Calculated properties

With r2SCAN meta-GGA, we obtain for LiPtAsO5 (P-1, No. 2) a mass per unit volume of 6.70 g/cm^3, a signed distance to the hull of all other phases (positive above) of 41 meV atom⁻¹ and a cohesive energy E_c of 4.31 eV per atom.

With r2SCAN+rVV10, we obtain for Ba2Pr7P6 (R-3m) (remark: 4f levels left out) a theoretical energy band gap of 0.00 eV.

Calculations on the (01-12) surface of Be2GeO4 (R-3) with r2SCAN meta-GGA yield a surface formation energy of 1.44 J/m^2.

With r2SCAN meta-GGA, we obtain for aluminium nitride (Fm-3m, No. 225) a high-frequency dielectric constant of 4.75, a lowest optical phonon frequency at Γ of 466 cm^-1, an ω_max(Γ) with LO–TO splitting of 904 cm^-1 and an average frequency of the IR-active modes of 466 cm^-1. In experiments on AlN (P63mc), the electronic permittivity is 4.6.

With DFT (PBEsol), we obtain for ScAsS (P3m1) a net magnetic moment μ of 0.00 μ_B/atom.

Calculations on HgInAlSe4 (I-4) with HSE06+D3 yield a formation energy from the elements of -0.68 eV per atom.

With an independent-particle absorption spectrum (r2SCAN, shifted to HSE06's gap), we obtain for schafarzikite-type zinc antimonite a theoretical blueshift of the optical absorption onset from the electronic band gap of 0.14 eV, a birefringence Δn at 589 nm of 0.069 and an index of refraction at 589 nm of 2.15.

Calculations on NaBi3S5 (C2/c, No. 15) with r2SCAN+rVV10 yield a shear modulus G of 25 GPa and a modulus of elasticity in tension of 62 GPa.

Calculations on the (103) surface of AgGaGeSiP4 (I-4) with r2SCAN meta-GGA yield a surface formation energy of 0.76 J/m^2.

With r2SCAN meta-GGA, we obtain for a (100)-oriented vanadium dioxide fluoride surface (Cc, No. 9) a surface formation energy of 0.36 J/m^2.

With r2SCAN meta-GGA, we obtain for Zn2TiGeN4 (Pc, No. 7) a shear modulus G of 78 GPa and a modulus of elasticity in tension of 203 GPa.

With r2SCAN meta-GGA, we obtain for Cs2YAlO4 (Pca21, No. 29) a theoretical energy band gap of 4.36 eV.

Calculations on AuGe2 (Pbca) with HSE06 hybrid DFT yield a theoretical energy band gap of 0.00 eV.

Calculations on chalcopyrite BeGeN2 with HSE06 hybrid DFT yield a net magnetic moment μ of 0.00 μ_B/atom.

Calculations on a (11-26)-oriented CuPt-ordered GaAs0.5P0.5 surface (R3m, No. 160) with r2SCAN+rVV10 yield a surface formation energy of 1.11 J/m^2.

Calculations on Sb7Te13 (P-3m1, No. 164) (element: Te) with r2SCAN, initial state alone yield a mean initial-state Te 3d5/2 core-level binding energy of 572.83 eV and a range of initial-state Te 3d5/2 binding energies across sites of 2.02 eV.

Calculations on Pt2TiO6 (P-31m, No. 162) (temperature: 300) with HSE06 hybrid DFT yield a lattice thermal conductivity along the c axis at 300 K (BTE, HSE06) of 17.50 W m⁻¹ K⁻¹.

Calculations on Rb3Ca2Mo2O8(AsO4) (C2/c, No. 15) (temperature: 300) with HSE06 hybrid DFT yield a lattice contribution to the thermal conductivity at 300 K, maximum over all directions (Boltzmann transport, HSE06) of 1.09 W m⁻¹ K⁻¹, a HSE06-BTE average κ_lat at 300 K with no isotope scattering of 0.87 W m⁻¹ K⁻¹, a 4ph share of the total scattering rate of heat-carrying phonons at 300 K (HSE06 phonon BTE) of 27.9 %, a HSE06 BTE mean free path Λ_50 at 50% thermal conductivity accumulation at 300 K of 5.0 nm, a BTE-calculated a-axis lattice thermal conductivity κ_L at T = 300 K at the HSE06 level of 0.94 W m⁻¹ K⁻¹ and a bb component of the lattice thermal conductivity tensor at 300 K (BTE with HSE06 force constants) of 0.68 W m⁻¹ K⁻¹.

Calculations on Ga2VO4 (Imma, No. 74) with r2SCAN meta-GGA yield a cell volume per atom of 10.4 Å3/atom.

Calculations on Li4Zn2GaAl (P-4m2, No. 115) with r2SCAN meta-GGA yield a net magnetic moment μ of 0.00 μ_B/atom.

Calculations on a (001)-oriented Cs2CdGeSe4 surface (C2/c, No. 15) with r2SCAN+rVV10 yield a valence band maximum below the vacuum level of 4.36 eV.

With r2SCAN meta-GGA, we obtain for the (11-20) surface of Sr3V2O8 (R-3m) a surface formation energy of 0.79 J/m^2.

With r2SCAN meta-GGA, we obtain for CaYInTe3 (P3m1, No. 156) a formation energy from the elements of -1.38 eV per atom.

With r2SCAN meta-GGA, we obtain for PrPd4Te2 (P42/mnm) a formation energy from the elements of -0.76 eV per atom.